[HSE06+D3] C4Cl4S3 (P-1), at 1 GPa: d_max from Cl to its first coordination shell = 2.032 Å, volume change = -10.20 %